- Cd₄AsSe₂I in I4̄: HLE17 (remark: doubtful) hole conductivity effective mass (directional harmonic mean) 1.187 m_0
- PbAl₂TiO₆ in C2/c: r2SCAN hole conductivity effective mass (directional harmonic mean) 1.439 m_0
- Mg₂Ga₂S₅ in P3̄m1, 2D slab, 1 layer: TASK hole conductivity effective mass (directional harmonic mean) 0.654 m_0
- RbKSrCr₂O₈ in R3m: PBEsol (remark: doubtful) hole conductivity effective mass (directional harmonic mean) 2.651 m_0
- Zn₅SSe₃Te in R3m: r2SCAN+rVV10+SOC hole conductivity effective mass (directional harmonic mean) 0.272 m_0
- Rb₂TiBr₂Cl₄ in I4/mmm: LDA hole conductivity effective mass (directional harmonic mean) 1.024 m_0, formation energy referenced to the Fm3̄m phases of Rb₂TiBr₆ and Rb₂TiCl₆ 3.517 meV per atom
- WMoS₃Se in P2/m, 2D slab, 2 layers: rVV10 hole conductivity effective mass (directional harmonic mean) 1.274 m_0
- Ca₆SeTe₅ in C2/m: r2SCAN hole conductivity effective mass (directional harmonic mean) 0.366 m_0
- InSb₃S₂Te₄ in P1: OFR2 (remark: doubtful) hole conductivity effective mass (directional harmonic mean) 0.296 m_0
- InFeTa₂O₈ in Cm: OFR2 hole conductivity effective mass (directional harmonic mean) 3.668 m_0, maximum site-projected spin moment 4.017 μ_B
- MgPb2S2Se in P3m1: PBEsol hole conductivity effective mass (directional harmonic mean) 0.194 m_0, polycrystalline shear modulus in the Voigt-Reuss-Hill approximation 31.00 GPa, VRH-averaged elastic modulus E 79.66 GPa, C11 96.23 GPa, C12 39.69 GPa
- Ga₂SeTe₂ in Cc: OFR2 hole conductivity effective mass (directional harmonic mean) 0.431 m_0
- ZrSHBr in R3m: HSE06+D3 hole conductivity effective mass (directional harmonic mean) 0.903 m_0
- Cs2ZnSnTe4 in I-42m: GAM hole conductivity effective mass (directional harmonic mean) 0.599 m_0
- cadmium(II) bromide in R3̄m, 2D slab, 1 layer: LDA hole conductivity effective mass (directional harmonic mean) 0.736 m_0
- rhombohedral arsenic(III) telluride, 2D slab, 1 layer: PBEsol+D3 hole conductivity effective mass (directional harmonic mean) 0.213 m_0
- Zr3TiNi4Ge4 in P-43m: r2SCAN+rVV10 hole conductivity effective mass (directional harmonic mean) 0.600 m_0, formation energy referenced to the F4̄3m phases of TiNiGe and ZrNiGe 14.60 meV per atom
- W4Se7S in Cm: rev-vdW-DF2 hole conductivity effective mass (directional harmonic mean) 0.882 m_0, formation energy referenced to the P63/mmc phases of WSe₂ and WS₂ 2.385 meV per atom
- SrB₂C₂ in I4/mcm: PBEsol (remark: doubtful: the gap is so narrow that the bands may be inverted) hole conductivity effective mass (directional harmonic mean) 0.513 m_0
- Ge2ZrF8 in C2/m, sheet, 3 layers: HISS (remark: doubtful) hole conductivity effective mass (directional harmonic mean) 1.789 m_0
- Li₁₂TaBi₃O₁₆ in R3m: HSE06 (remark: doubtful) hole conductivity effective mass (directional harmonic mean) 1.897 m_0
- CaPS₃ in C2/m: r2SCAN+D3(BJ) (remark: doubtful) hole conductivity effective mass (directional harmonic mean) 1.363 m_0
- Ca₃MgF₈ in Pm3̄m: PBEsol hole conductivity effective mass (directional harmonic mean) 1.950 m_0
- ordered Al₂Se₂.₅S₀.₅ in Cm: r2SCAN hole conductivity effective mass (directional harmonic mean) 1.079 m_0, formation energy referenced to the Imm2 phases of Al₂S₃ and Al₂Se₃ 1.929 meV per atom